{"formula": "CaSb", "sg": "No. 160", "case": "(11-20) slab, film 9.7 angstroms in thickness", "xc": "r²SCAN", "ionization energy [eV]": 3.87}
{"formula": "NaAlSi", "sg": "No. 129", "case": "(100) slab, film 6.2 angstroms in thickness", "xc": "GGA-PBEsol", "work function [eV]": 3.86}
{"formula": "Cd8Se7Te", "sg": "Pm", "xc": "HSE", "lattice constant a [Å]": 7.151, "lattice constant b [Å]": 8.769, "lattice constant c [Å]": 7.589}
{"formula": "SrAl", "case": "(11-20) film, about 9 Å thick, with Sn for the outermost Al", "xc": "LDA", "work function [eV]": 3.49}
{"formula": "In2Ga6As5Sb3", "sg": "P3m1", "case": "P substituting for As (site 3 of 5), 1 in 15", "xc": "GGA-PBEsol", "substitution energy [eV]": 0.01}
{"formula": "CoIn", "sg": "No. 191", "case": "Zn substitutional on In (site 2 of 2), sublattice concentration 1/18", "xc": "GGA-PBEsol", "density of states within about 0.4 eV of the Fermi level [states/eV per atom]": 1.079, "spin polarisation near the Fermi level [%]": -59.58, "largest spin moment on one atom [μB]": 1.058}
{"formula": "TaPt2", "sg": "No. 63", "case": "(001) slab, film 4.7 angstroms in thickness", "xc": "r²SCAN", "work function [eV]": 4.76}
{"formula": "CoPdPt2Cu10", "sg": "No. 6", "xc": "MACE-MPA-0 (machine-learned potential)", "shear modulus (Hill average) [GPa]": 59.94, "Young's modulus (Hill average) [GPa]": 159.3, "highest zone-centre vibration of the computed cell [cm⁻¹]": 237.7, "energy of mixing from CoPtCu5 and PdPtCu5 in the R3m structure [meV/atom]": 3.238, "Poisson's ratio (Hill average)": 0.329, "longitudinal speed of sound in a polycrystal [km/s]": 4.646}
{"formula": "LaIr2B2C", "sg": "I4/mmm", "case": "(100) surface, 3.8 Å film", "xc": "r2SCAN+SOC", "work function [eV]": 4.10}
{"formula": "BaZn5", "sg": "No. 63", "case": "Ca substitutional on Ba, sublattice concentration 1/4", "xc": "r2SCAN+D3(BJ)-ATM", "substitution energy [eV]": 0.18}
{"formula": "SrHOI", "sg": "No. 186", "case": "neutral I self-interstitial, 32-atom supercell, referenced to the pure elements", "xc": "SevenNet-l3i5+D3(BJ) (machine-learned potential)", "formation energy [eV]": 0.99}
{"formula": "zircon LuVO4", "case": "Na substitutional on vanadium, sublattice concentration 1/6", "xc": "r²SCAN", "substitution energy [eV]": 13.24}